Computed values

When the F-43m SiGe host with indium incorporated at 3.12% of the germanium lattice positions (7.3×10²⁰ cm⁻³) (chemically ordered alloy, periodic neutral impurities, r2SCAN lattice of the undoped host, spin-orbit coupling neglected) is calculated with r²SCAN (remark: not checked against measurements), the shift caused by doping in the lowest of the levels split from the top of the valence band is -0.817 eV, the spectral weight of the lowest sublevel of the split valence band edge is 8 %, the dopant-induced energy shift of the second-lowest-lying state split from the valence-band edge is 0.159 eV and the spectral weight w of the second-lowest-lying state split from the VB edge is 90 %. When Zn-substituted GaN (P63mc, Ga-site dopant fraction 6.25%, dopant concentration 2.7×10²¹ cm⁻³) (neutral dopants in a periodic supercell, undoped r2SCAN lattice parameters, without SOC) is calculated with TASK on r²SCAN geometries (remark: not checked against measurements), the doping-induced valence-band-edge shift ΔEv for the lowest split component (minority spin) is -0.257 eV, the spectral weight of the lowest-lying minority-spin level derived from the valence-band edge is 31 %, the dopant-induced shift ΔE of the second-lowest sublevel of the minority-spin valence-band edge is 0.377 eV and the spectral weight of the second-lowest-energy component of the split valence band maximum in the minority-spin channel is 66 %. We ran HSE06 on r²SCAN geometries on F-43m 3C-SiC with B impurities filling 3.12% of the C sites (N_B = 1.5×10²¹ cm⁻³) (neutral dopants in a periodic supercell, undoped r2SCAN lattice parameters, without SOC) (remark: not checked against measurements; its carriers are neither clearly free nor bound; the valence band edge is ill-defined) and found that its doping-induced valence-band-edge shift ΔEv for the lowest split component (minority spin) is -0.433 eV, its spectral weight of the lowest-lying minority-spin level derived from the valence-band edge is 32 %, its dopant-induced shift ΔE of the second-lowest sublevel of the minority-spin valence-band edge is 0.471 eV and its spectral weight of the second-lowest-energy component of the split valence band maximum in the minority-spin channel is 67 %. When C2/m β-Ga2O3 with 2.78% S-for-O substitution (1.6×10²¹ dopants per cm³) (periodic array of neutral dopants, site beside 3 Ga (1 of them tetrahedral), at the undoped r2SCAN lattice, no spin-orbit coupling) is calculated with HSE06 on r²SCAN geometries (remark: not checked against measurements; the valence band edge is ill-defined), the shift caused by doping in the lowest of the levels split from the top of the valence band is -0.127 eV, the spectral weight of the lowest sublevel of the split valence band edge is 68 %, the dopant-induced energy shift of the second-lowest-lying state split from the valence-band edge is 0.687 eV and the spectral weight w of the second-lowest-lying state split from the VB edge is 19 %.